Computed values

Mn2GaCr3Se8 (R-3m), at 300 K | DFT (r2SCAN) | third-order force as a percentage of the second-order force for classical thermal displacements: 18 | four-phonon share of heat-carrying phonon scattering in per cent: 5 | coherence contribution to lattice thermal conductivity in percent: 3
trigonal SrVSeO6 (P-31c, No. 163), at T = 300 K | DFT (r2SCAN) | third-order force as a percentage of the second-order force for classical thermal displacements: 13 | four-phonon share of heat-carrying phonon scattering in per cent: 4 | coherence contribution to lattice thermal conductivity in percent: 11